DFT results

* In5Y3 in Cmcm, (1 1 0)-oriented surface, top layer In, then Y: r2SCAN specific surface energy 0.97 J/m^2
* Ru3Sc2Ta in Cmmm, (0 1 0)-oriented surface, top layer Sc, then Ru: r2SCAN specific surface energy 2.09 J/m^2
* RuSb in Pnma, (1 0 1)-oriented surface, top layer Sb, then Ru2Sb: r2SCAN specific surface energy 1.34 J/m^2
* ScPdZn in Cmcm, (010) surface, ending in half a plane of Zn over Pd: r2SCAN specific surface energy 1.53 J/m^2
* Ca4H12Rh3 in Im-3m, (1 0 0)-oriented surface, top layer a half layer of Ca4H2, then H: r2SCAN specific surface energy 1.12 J/m^2
* Nb2RhAl3 in P63/mmc, (0001) surface, ending in half a plane of Al over Nb: r2SCAN specific surface energy 2.50 J/m^2
* O6Sc4Sr in Cmcm, (0 0 1)-oriented surface, top layer a half layer of SrO, then O: r2SCAN specific surface energy 1.18 J/m^2
* F6GaY in Fm-3m, (1 1 0)-oriented surface, top layer 2 F, then YGaF2: r2SCAN specific surface energy 1.31 J/m^2
* Sr3Mg2Cu2P4 in P-3m1, (10-10) surface, ending in half a plane of Sr over MgCuP2: r2SCAN (remark: The ionisation energy lies outside the usual range, so it may be wrong) specific surface energy 1.10 J/m^2
* Mg2Si in Fm-3m, (110) surface, ending in Mg2Si over Mg2Si: r2SCAN specific surface energy 0.90 J/m^2
* Ni2O4Si in Pnma, (0 1 0)-oriented surface, top layer a half layer of Ni, then O: r²SCAN+U specific surface energy 1.54 J/m^2
* Cs2F6Tc in P-3m1, (10-10)-oriented surface, top layer Cs, then F: r2SCAN specific surface energy 0.21 J/m^2
* Ge2IrTb in Immm, (1 0 0)-oriented surface, top layer Ge2IrTb, then Ge2IrTb: r2SCAN specific surface energy 1.54 J/m^2
* B2CCe in R-3m, (0001)-oriented surface, top layer a half layer of Ce, then Ce and B6C3: r2SCAN specific surface energy 1.68 J/m^2
* GdO3Sc in P63/mmc, (10-10)-oriented surface, top layer ScO2, then Gd2O2: r2SCAN specific surface energy 1.15 J/m^2
* L21 GaNi2Ti, (1 1 0)-oriented surface, top layer GaNi2Ti, then GaNi2Ti: r2SCAN specific surface energy 1.86 J/m^2